Computed values

At the r²SCAN level, NaSmS2 [R-3m, #166] (T/K = 600) shows a phonon frequency at 50% of cumulative κ_lat (grain size 100 nm) of 73 cm⁻¹ and a phonon frequency at 90% of cumulative κ_lat (grain size 100 nm) of 133 cm⁻¹.

According to r²SCAN, Y4Fe3B6 [C2/m, #12] has a phonon cutoff frequency of 841 cm⁻¹, an average phonon frequency of 375 cm⁻¹, a Debye temperature from the first moment of the phonon density of states of 720 K, a width of the largest phonon bandgap of 151 cm⁻¹, a phonon zero-point energy E_ZP of 69.8 meV/atom and an isochoric specific heat capacity (298 K) of 0.409 J/g·K.

At the r²SCAN level, cesium trifluorostannate (CsSnF3) [Pnma, #62] shows a phonon cutoff frequency of 497 cm⁻¹, a highest zone-center longitudinal optical phonon frequency of 497 cm⁻¹, an average phonon frequency of 168 cm⁻¹, a Debye temperature from the first moment of the phonon density of states of 322 K, a width of the largest phonon bandgap of 56 cm⁻¹ and a phonon zero-point energy E_ZP of 31.2 meV/atom.

At the r²SCAN+SOC level, electrons in BiSiSe3 [R-3] (remark: The undoped crystal's own electrons and holes change the coefficient by 10 μV/K or more up to 10¹⁸ per cm³ at 600 K and up to 10¹⁹ at 900 K, and the second set's often at heavier doping and lower temperature too. Those values hang on the gap, and on giving electrons and holes the same relaxation time. r2SCAN usually makes a gap too narrow. HSE06 gives these bands a gap of 0.72 eV) shows a largest ratio of power factor to scattering time at 300 K with a thermopower of at least 100 μV/K in magnitude of 2.3 ×10¹⁰ W/(m K² s) and a largest ratio of power factor to scattering time at 600 K with a thermopower of at least 100 μV/K in magnitude of 10 ×10¹⁰ W/(m K² s).